Relaxed structures from a DFT study of interstitial Cu at the P core of the 30° Shockley partial in BP (F-43m)

They can include metastable forms and reference structures, such as a clean host or a free molecule. Learned potentials proposed many of the starting structures, and made any amorphous part.

The defect in the dipole's cell (B288CuP288, charge -1), relaxed in r2SCAN:
577
Lattice="17.1489 -15.7539 0.7958 16.2748 15.7539 -0.6512 0 0 12.8304" pbc="T T T"
P 10.007 7.536 -0.25
B 11.879 8.188 -0.157
B 22.999 8.2 -0.197
B 13.824 2.945 -0.052
P 13.775 4.91 -0.105
P 19.339 4.914 -0.084
B 15.628 5.564 -0.084
B 21.176 5.577 -0.126
P 15.611 7.528 -0.095
P 21.16 7.532 -0.135
B 17.465 8.181 -0.091
P 17.472 10.145 -0.069
P 11.893 10.164 -0.137
B 13.768 10.807 -0.077
B 19.324 10.798 -0.087
P 17.55 2.291 -0.016
B 19.382 2.952 -0.041
P 13.812 12.774 -0.012
P 19.355 12.763 -0.038
B 15.682 13.431 0.013
P 10.32 -0.36 0.111
P 15.807 -0.331 0.082
B 12.126 0.313 0.063
B 17.631 0.326 0.064
B 10.371 -2.331 0.226
B 21.471 -2.28 0.211
P 23.419 -5.548 0.359
B 8.58 -4.998 0.364
B 25.29 -4.865 0.448
P 8.572 -3.066 0.351
P 25.293 -2.861 0.406
P 6.725 -5.614 0.467
B 4.93 -2.341 0.569
B 27.209 -2.253 0.729
P 5.018 -0.352 0.682
B 3.2 0.324 0.764
P 32.945 -0.335 0.93
P 3.365 2.303 0.948
B 31.136 0.336 0.972
B 5.264 2.948 1.01
P 27.364 -0.283 1.089
P 5.306 4.92 1.091
B 27.599 3.024 1.23
B 7.191 5.548 1.247
P 27.62 4.966 1.259
B 9.071 8.211 1.32
P 9.148 2.234 1.416
P 25.768 2.397 1.411
P 10.966 4.899 1.42
B 23.936 5.614 1.373
P 23.926 7.556 1.379
B 11.005 2.929 1.485
B 22.144 2.971 1.504
P 16.564 4.909 1.53
P 22.108 4.931 1.465
B 12.828 5.562 1.479
B 18.409 5.565 1.52
P 12.816 7.533 1.463
P 18.39 7.525 1.509
B 14.679 8.183 1.504
B 20.235 8.18 1.481
P 20.237 10.135 1.499
P 14.691 10.151 1.527
B 16.553 10.803 1.545
P 7.649 -0.537 1.559
B 20.409 0.335 1.641
P 14.77 2.288 1.577
P 20.32 2.299 1.564
B 16.611 2.946 1.576
P 16.593 12.769 1.602
B 18.451 13.428 1.594
B 16.818 -12.769 1.747
P 13.042 -0.339 1.697
P 18.579 -0.328 1.672
P 24.076 -0.274 1.667
B 9.384 0.287 1.681
B 14.867 0.324 1.671
P 14.962 -13.433 1.754
P 16.865 -10.805 1.805
B 18.726 -10.151 1.823
P 18.745 -8.185 1.846
B 15.037 -7.528 1.842
P 15.022 -5.568 1.831
B 16.868 -4.912 1.82
P 11.288 -2.971 1.838
P 16.826 -2.949 1.774
B 13.116 -2.303 1.781
B 18.669 -2.292 1.771
B 13.186 -10.138 1.854
P 13.192 -8.183 1.871
B 20.608 -7.534 1.887
P 20.602 -5.563 1.87
B 11.322 -4.931 1.879
B 22.463 -4.901 1.928
P 22.432 -2.928 1.862
B 24.283 -2.232 1.921
P 24.354 -8.213 2.025
B 9.5 -7.554 1.962
P 9.49 -5.608 1.966
B 7.657 -2.426 1.969
B 25.762 0.537 1.987
P 26.233 -5.551 2.095
B 5.803 -4.97 2.099
P 5.821 -3.024 2.13
B 28.116 -4.922 2.251
P 28.152 -2.949 2.32
B 5.948 0.322 2.305
B 30.053 -2.313 2.395
P 2.268 -0.339 2.362
B 0.446 0.331 2.409
P 30.236 -0.334 2.561
B 28.46 0.337 2.637
P 6.188 2.283 2.625
P 28.512 2.332 2.777
B 8.131 2.872 2.926
P 8.134 4.87 2.897
B 26.699 5.624 2.882
B 24.84 3.119 2.977
P 24.841 5.02 2.972
B 10.008 5.549 2.989
P 10.007 7.538 2.959
B 23.004 8.189 3.012
P 11.971 2.275 3.135
P 23.058 2.337 3.112
P 13.773 4.908 3.103
P 19.342 4.912 3.123
B 15.626 5.563 3.124
B 21.181 5.575 3.081
P 15.61 7.527 3.112
P 21.162 7.53 3.073
B 11.878 8.19 3.052
B 17.464 8.181 3.117
P 17.472 10.144 3.138
P 11.892 10.167 3.073
B 13.767 10.809 3.134
B 19.324 10.797 3.121
B 23.092 0.357 3.217
P 17.552 2.291 3.191
B 13.819 2.943 3.158
B 19.387 2.95 3.166
P 13.809 12.776 3.199
P 19.356 12.761 3.172
B 15.682 13.431 3.224
P 17.724 -13.438 3.335
P 10.282 -0.357 3.332
P 15.807 -0.331 3.288
P 21.307 -0.315 3.279
B 12.103 0.312 3.29
B 17.641 0.327 3.268
B 14.071 -12.761 3.384
B 19.598 -12.778 3.358
P 14.102 -10.8 3.436
P 19.65 -10.812 3.424
B 15.95 -10.146 3.419
P 15.962 -8.184 3.441
B 17.815 -7.53 3.445
P 17.803 -5.566 3.433
B 14.09 -4.915 3.434
P 14.049 -2.955 3.39
P 19.615 -2.948 3.4
B 10.355 -2.322 3.445
B 15.885 -2.295 3.366
B 21.46 -2.279 3.421
B 21.526 -10.17 3.484
P 10.425 -8.189 3.548
P 21.546 -8.193 3.505
B 12.266 -7.53 3.486
P 12.251 -5.575 3.476
B 19.656 -4.912 3.454
B 23.418 -7.541 3.596
P 23.422 -5.551 3.566
B 8.566 -4.962 3.594
P 8.542 -3.01 3.59
P 25.305 -2.874 3.607
P 6.724 -5.615 3.68
B 25.295 -4.871 3.652
Cu 7.486 0.028 3.694
B 4.929 -2.338 3.782
B 27.232 -2.265 3.918
P 4.988 -0.358 3.925
B 25.797 0.533 3.873
B 3.186 0.331 3.982
P 27.473 -0.297 4.188
P 32.942 -0.335 4.154
B 31.121 0.334 4.202
P 3.361 2.307 4.16
B 5.26 2.946 4.237
P 5.305 4.918 4.306
B 27.614 3.03 4.405
P 25.792 2.391 4.475
P 27.625 4.968 4.453
B 7.19 5.545 4.458
B 9.069 8.21 4.53
P 9.135 2.241 4.639
P 10.963 4.897 4.629
B 23.935 5.615 4.607
P 23.925 7.557 4.606
B 11.002 2.926 4.695
B 22.139 2.972 4.722
P 16.563 4.908 4.737
P 22.106 4.931 4.681
B 12.826 5.56 4.687
B 18.408 5.563 4.726
P 12.815 7.53 4.67
P 18.388 7.523 4.716
B 14.679 8.181 4.711
B 20.232 8.177 4.689
P 14.692 10.148 4.734
P 20.232 10.132 4.709
P 24.181 -0.268 4.763
P 14.768 2.287 4.784
P 20.317 2.299 4.779
B 16.61 2.945 4.782
B 16.553 10.801 4.752
P 16.594 12.766 4.809
B 18.451 13.426 4.803
P 13.038 -0.341 4.907
P 18.571 -0.328 4.893
B 9.309 0.292 4.933
B 14.866 0.323 4.879
B 20.393 0.334 4.87
P 14.96 -13.434 4.967
B 16.818 -12.771 4.957
P 16.865 -10.807 5.013
B 18.727 -10.153 5.03
B 15.037 -7.528 5.048
P 15.022 -5.568 5.037
B 16.867 -4.913 5.027
P 11.284 -2.97 5.047
P 16.825 -2.95 4.981
B 13.114 -2.304 4.99
B 18.666 -2.293 4.981
B 13.189 -10.136 5.056
P 13.193 -8.182 5.075
P 18.746 -8.185 5.053
B 20.61 -7.533 5.094
P 20.606 -5.561 5.076
B 11.321 -4.931 5.088
B 22.469 -4.897 5.133
P 22.443 -2.92 5.065
B 24.307 -2.225 5.111
P 24.354 -8.215 5.234
B 9.499 -7.555 5.172
P 9.49 -5.61 5.175
P 26.23 -5.55 5.305
B 5.796 -4.974 5.31
B 7.63 -2.427 5.264
P 5.803 -3.029 5.356
B 28.11 -4.917 5.463
P 28.143 -2.939 5.536
B 30.038 -2.308 5.608
P 2.269 -0.34 5.576
B 0.459 0.332 5.619
B 5.912 0.305 5.578
P 7.649 -0.548 5.778
P 30.153 -0.323 5.792
B 28.31 0.361 5.871
P 6.184 2.264 5.854
P 28.467 2.338 5.987
B 8.12 2.863 6.15
P 8.128 4.864 6.111
B 26.708 5.603 6.085
B 24.902 2.964 6.176
P 24.874 4.936 6.173
B 10.004 5.544 6.198
P 10.005 7.534 6.167
B 22.996 8.197 6.221
P 11.967 2.269 6.345
P 23.083 2.316 6.313
P 13.771 4.906 6.311
P 19.338 4.912 6.331
B 15.625 5.561 6.332
B 21.175 5.576 6.289
P 15.609 7.526 6.32
P 21.158 7.53 6.281
B 11.877 8.187 6.258
B 17.463 8.178 6.325
P 17.469 10.142 6.347
P 11.893 10.163 6.278
B 13.767 10.806 6.338
B 19.319 10.795 6.332
B 23.227 0.36 6.398
P 17.549 2.29 6.398
B 13.817 2.94 6.365
B 19.382 2.952 6.374
P 13.811 12.773 6.402
P 19.346 12.759 6.386
B 15.682 13.431 6.427
P 17.728 -13.437 6.544
P 15.806 -0.332 6.494
P 21.379 -0.317 6.467
B 12.103 0.305 6.504
B 17.631 0.326 6.476
B 14.05 -12.767 6.593
B 19.598 -12.775 6.569
P 14.094 -10.803 6.643
P 19.65 -10.81 6.633
B 15.946 -10.149 6.626
P 15.961 -8.185 6.647
P 17.805 -5.566 6.639
B 14.091 -4.919 6.64
P 14.051 -2.958 6.595
P 19.62 -2.945 6.604
B 15.885 -2.296 6.572
B 21.471 -2.28 6.625
P 10.274 -0.361 6.57
B 21.524 -10.166 6.694
P 21.545 -8.19 6.714
B 12.267 -7.538 6.691
B 17.815 -7.531 6.652
P 12.253 -5.582 6.681
B 19.659 -4.911 6.66
B 10.351 -2.334 6.659
P 10.427 -8.207 6.75
B 23.417 -7.539 6.804
P 23.42 -5.549 6.774
B 8.575 -5.002 6.816
P 8.554 -3.073 6.821
P 25.293 -2.861 6.821
P 6.72 -5.618 6.889
B 25.29 -4.865 6.863
B 4.915 -2.342 7.001
B 27.209 -2.253 7.143
P 4.972 -0.351 7.149
B 3.175 0.328 7.21
P 32.944 -0.335 7.343
B 31.136 0.337 7.385
P 3.358 2.308 7.373
B 5.257 2.954 7.446
P 27.364 -0.283 7.503
P 5.302 4.923 7.516
B 27.6 3.023 7.642
P 27.621 4.964 7.671
B 7.187 5.55 7.667
B 9.069 8.21 7.736
P 9.125 2.221 7.849
P 25.768 2.396 7.825
P 10.959 4.891 7.837
B 23.936 5.608 7.787
P 23.928 7.547 7.793
B 10.994 2.915 7.903
B 22.143 2.968 7.919
P 16.564 4.907 7.945
P 22.108 4.927 7.88
B 12.823 5.557 7.895
B 18.408 5.562 7.935
P 12.813 7.529 7.878
P 18.388 7.521 7.925
B 14.677 8.181 7.919
B 20.232 8.174 7.897
P 14.688 10.149 7.943
P 20.23 10.128 7.917
P 14.771 2.287 7.99
P 20.32 2.298 7.978
B 16.612 2.945 7.99
B 16.548 10.801 7.961
P 16.584 12.767 8.019
B 18.437 13.427 8.013
P 13.057 -0.343 8.108
P 18.581 -0.328 8.084
P 24.076 -0.274 8.082
B 14.877 0.322 8.084
B 20.409 0.334 8.055
P 14.962 -13.433 8.168
B 16.817 -12.769 8.161
P 16.865 -10.805 8.22
B 18.726 -10.151 8.238
P 15.024 -5.57 8.244
B 16.869 -4.913 8.234
P 16.828 -2.95 8.187
B 13.123 -2.308 8.195
B 18.67 -2.293 8.185
B 9.309 0.275 8.188
B 13.187 -10.139 8.267
P 13.193 -8.185 8.283
P 18.745 -8.185 8.261
B 15.038 -7.53 8.255
B 20.608 -7.534 8.302
P 20.602 -5.563 8.285
B 11.328 -4.943 8.294
B 22.463 -4.901 8.343
P 11.297 -2.981 8.251
P 22.432 -2.928 8.277
B 24.283 -2.232 8.336
P 24.353 -8.212 8.442
B 9.508 -7.579 8.375
P 9.505 -5.647 8.379
B 25.762 0.537 8.401
P 26.232 -5.551 8.51
B 5.795 -4.983 8.519
B 7.633 -2.45 8.467
P 5.798 -3.04 8.565
B 28.115 -4.922 8.666
P 28.152 -2.949 8.735
B 30.052 -2.313 8.81
P 7.629 -0.547 8.832
P 2.239 -0.338 8.788
B 0.428 0.333 8.83
B 5.91 0.309 8.759
P 30.235 -0.334 8.975
B 28.459 0.338 9.051
P 6.187 2.268 9.055
P 28.511 2.332 9.191
P 8.129 4.87 9.317
B 26.702 5.614 9.297
B 8.124 2.872 9.354
B 24.84 3.117 9.392
P 24.842 5.017 9.387
B 10.005 5.547 9.405
P 10.005 7.537 9.374
B 23.004 8.175 9.427
P 11.978 2.274 9.547
P 23.058 2.336 9.528
P 13.774 4.908 9.518
P 19.342 4.91 9.538
B 15.627 5.562 9.539
B 21.18 5.57 9.496
P 15.609 7.526 9.527
P 21.16 7.524 9.488
B 11.877 8.189 9.467
B 17.462 8.179 9.532
P 11.891 10.167 9.488
B 13.765 10.808 9.549
B 19.318 10.794 9.537
B 23.092 0.356 9.632
P 17.554 2.29 9.605
B 13.824 2.943 9.571
B 19.388 2.949 9.581
P 17.468 10.142 9.554
P 13.806 12.776 9.615
P 19.341 12.758 9.589
B 15.676 13.431 9.641
P 15.818 -0.332 9.7
P 21.306 -0.315 9.695
B 12.142 0.311 9.697
B 17.647 0.326 9.682
P 17.718 -13.436 9.753
B 14.07 -12.76 9.799
B 19.592 -12.773 9.778
P 19.647 -10.809 9.842
B 15.949 -10.146 9.834
P 17.803 -5.566 9.848
B 14.095 -4.919 9.848
P 14.057 -2.959 9.803
P 19.615 -2.948 9.815
B 15.891 -2.296 9.779
B 21.46 -2.279 9.836
P 10.344 -0.365 9.762
P 14.101 -10.8 9.851
B 21.522 -10.165 9.903
P 15.962 -8.184 9.856
P 21.544 -8.189 9.922
B 12.27 -7.537 9.9
B 17.814 -7.53 9.86
P 12.259 -5.583 9.889
B 19.656 -4.912 9.868
B 10.372 -2.345 9.86
P 10.432 -8.205 9.962
B 23.416 -7.539 10.012
P 23.421 -5.55 9.981
B 8.587 -5.035 10.002
P 8.581 -3.119 9.997
P 25.304 -2.873 10.022
P 6.726 -5.634 10.092
B 25.294 -4.871 10.068
B 4.906 -2.341 10.198
B 27.232 -2.265 10.333
P 4.95 -0.345 10.327
B 25.797 0.533 10.288
B 3.161 0.334 10.405
P 27.473 -0.297 10.603
P 32.93 -0.335 10.573
B 31.113 0.335 10.619
P 3.357 2.31 10.579
B 5.263 2.949 10.653
P 5.304 4.92 10.722
B 27.614 3.029 10.822
P 25.792 2.391 10.891
P 27.626 4.967 10.872
B 7.188 5.55 10.874
B 9.069 8.212 10.945
P 9.148 2.236 11.044
P 10.966 4.899 11.042
B 23.936 5.611 11.023
P 23.928 7.55 11.022
B 11.008 2.928 11.106
B 22.139 2.97 11.137
P 22.106 4.929 11.097
B 12.828 5.561 11.101
B 18.409 5.564 11.141
P 12.816 7.531 11.085
P 18.389 7.524 11.131
B 14.679 8.181 11.127
B 20.234 8.177 11.103
P 14.691 10.148 11.15
P 20.234 10.132 11.121
P 24.18 -0.268 11.178
P 14.774 2.288 11.198
P 20.317 2.298 11.195
B 16.614 2.946 11.197
P 16.565 4.909 11.151
B 16.551 10.801 11.168
P 16.589 12.766 11.226
B 18.443 13.427 11.218
P 7.665 -0.55 11.253
P 13.066 -0.342 11.315
P 18.572 -0.328 11.31
B 9.389 0.289 11.328
B 14.884 0.323 11.29
B 20.393 0.333 11.286
P 14.956 -13.433 11.383
B 16.814 -12.77 11.375
P 16.863 -10.805 11.429
B 18.725 -10.15 11.447
B 16.868 -4.913 11.443
P 16.826 -2.95 11.397
B 13.127 -2.308 11.401
B 18.667 -2.293 11.397
B 13.189 -10.137 11.472
P 13.194 -8.184 11.493
P 18.745 -8.183 11.469
B 15.038 -7.528 11.464
B 20.608 -7.53 11.51
P 15.024 -5.569 11.454
P 20.604 -5.559 11.492
B 11.33 -4.944 11.501
B 22.468 -4.896 11.549
P 11.304 -2.984 11.459
P 22.442 -2.919 11.481
B 24.306 -2.225 11.527
P 24.353 -8.212 11.65
B 9.508 -7.577 11.587
P 9.505 -5.644 11.587
B 7.657 -2.452 11.592
P 26.23 -5.549 11.72
B 5.801 -4.977 11.718
P 5.812 -3.03 11.752
B 28.11 -4.917 11.879
B 5.995 0.291 11.902
P 28.142 -2.939 11.952
B 30.037 -2.308 12.025
P 2.256 -0.34 11.991
B 0.45 0.333 12.035
P 30.15 -0.323 12.21
P 6.214 2.254 12.247
B 28.309 0.361 12.289
P 28.466 2.338 12.404
P 8.134 4.867 12.52
B 26.708 5.603 12.506
B 8.137 2.867 12.554
B 24.902 2.964 12.592
P 24.874 4.936 12.591
B 10.009 5.547 12.611
P 23.083 2.316 12.729
B 23.227 0.36 12.814
P 11.977 2.277 12.754
P 21.378 -0.317 12.883
P 17.726 -13.436 12.96
B 14.048 -12.767 13.011
B 19.596 -12.773 12.984
P 19.649 -10.808 13.049
B 15.946 -10.148 13.043
P 14.052 -2.958 13.014
P 19.62 -2.944 13.021
B 15.886 -2.296 12.989
P 14.093 -10.803 13.061
B 21.523 -10.163 13.107
P 15.96 -8.185 13.064
P 21.545 -8.188 13.128
B 12.267 -7.538 13.109
B 17.814 -7.53 13.069
P 12.254 -5.582 13.101
P 17.804 -5.565 13.056
B 14.092 -4.919 13.058
B 19.659 -4.91 13.076
P 10.427 -8.206 13.174
B 23.416 -7.537 13.22
